First-principles data

Si(111) terminated with 2/3 Sb and 1/3 As
functional: GGA-PBEsol
grafting energy: -0.714 eV per site

⅔ Cl + ⅓ H on Ge(111) at +1% strain
functional: GGA-PBEsol
grafting energy: -0.336 eV per site